Computed values

| Formula | Space group | Method | Result |
|---|---|---|---|
| Cs2LaPu3O12 | C2/m | r²SCAN | electron effective mass me* at 15° from the (001) normal 1.9 m0; electron effective mass along the b axis 2.5 m0 |
| Sr22Nb10O47 | P1 | r²SCAN | effective electron mass at 14° to the b* axis 4.7 m0; electron effective mass me* at 13° from a 7.0 m0 |
| CuC10N2H8Br4 | P-1, #2 | r2SCAN+rVV10 | electron effective mass me* at 9° from a 14 m0; electron effective mass at 4° from the c axis 15 m0 |
| C16H9NO6 | Pc | r2SCAN+rVV10 | effective mass of electrons at an angle of 4° to [101] 3.5 m0; electron effective mass me* at 22° from a 5.7 m0; electron effective mass along the b axis 16 m0 |
| C6H12PN3S | R3m, #160 | r2SCAN+rVV10 | electron effective mass in the ab plane 1.2 m0; electron mass parallel to the c-axis 0.80 m0 |
| NdTmH2Br4 | P-6m2, #187 | r2SCAN+rVV10 | electron effective mass in the ab plane 2.4 m0; electron mass parallel to the c-axis 3.6 m0 |
| Rb2Np3O8(TeO3)2 | P-1 | r²SCAN | effective mass of electrons at an angle of 12° to [1−1−1] 7.5 m0; effective electron mass at 18° to the a* axis 15 m0 |
| MgSeO3·2H2O | P21/c, #14 | r²SCAN | effective electron mass along a* 1.2 m0; electron effective mass along the b axis 3.0 m0; electron mass parallel to the c-axis 4.6 m0 |
| Rb2KInSb2 | Ibam, #72 | r2SCAN+rVV10 | electron mass parallel to the c-axis 0.39 m0; electron effective mass along a 0.55 m0; electron effective mass along the b axis 0.75 m0 |
| Mg30CoMnO32 | P4/mmm | r2SCAN+U | electron mass parallel to the c-axis 46 m0 |
| Rb2KAgCl4 | Cmcm | r2SCAN+rVV10 | electron effective mass along a 0.42 m0; electron mass parallel to the c-axis 0.62 m0; electron effective mass along the b axis 0.63 m0 |
| C12H24HgI2O6 | C2/m | r2SCAN+rVV10 | electron effective mass at 2° from the c axis 0.41 m0; electron effective mass along the b axis 4.8 m0; effective electron mass at 2° to the a* axis 10 m0 |
| NaCeBr4 | C2/m, #12 | r2SCAN+rVV10 | electron effective mass along the b axis 8.4 m0 |
| parapierrotite (TlSb5S8) | - | r2SCAN+rVV10 | electron effective mass at 12° from the c axis 0.81 m0; effective electron mass at 12° to the a* axis 1.8 m0; electron effective mass along the b axis 7.5 m0 |
| TlYSeS | P-6m2, #187 | r2SCAN+rVV10 | electron effective mass in the ab plane 0.66 m0; electron mass parallel to the c-axis 0.76 m0 |
| RbNaPtH6 | P312, #149 | r²SCAN | electron effective mass in the ab plane 1.3 m0; electron mass parallel to the c-axis 0.64 m0 |